We ran DFT (r2SCAN) on CaP$_2$Pd$_4$ (#136) and found that its bulk modulus is 144 GPa.
When CuGaI$_4$ (#112) is calculated with r²SCAN+rVV10, the density is 5.05 g/cm³, the energy above competing phases is -26 meV/atom and the cohesive energy is 2.62 eV/atom.
When CrMn$_2$O$_6$Sb (#146) (temperature: 300) is calculated with Boltzmann equation in r²SCAN+U (remark: without scattering by spins), the mean lattice thermal conductivity in r2SCAN+U at 300 K is 9.40 W/(m K), the lattice thermal conductivity in its worst direction at 300 K by the Boltzmann equation in r2SCAN+U is 6.89 W/(m K) and the ratio of the best direction's lattice thermal conductivity to the worst's at 300 K by the Boltzmann equation in r2SCAN+U is 1.54.
We ran AMSET without the carriers' screening of phonons (r²SCAN's bands fitted to HSE06's, with spin-orbit coupling) on AlCdSSb (#160) and found that its share of polar phonons in the pure crystal's scattering of electrons at 900 K is 97 %, its ratio of the best axis's peak power factor with electrons at 900 K by AMSET to the worst axis's at that doping is 1.4, its peak power factor with electrons at 900 K by AMSET along the best axis is 8.9 μW/(cm K²), its conductivity with 10¹⁹ electrons per cm³ at 900 K by AMSET is 99 S/cm and its mobility with 10¹⁹ electrons per cm³ at 900 K by AMSET is 62 cm²/(V s).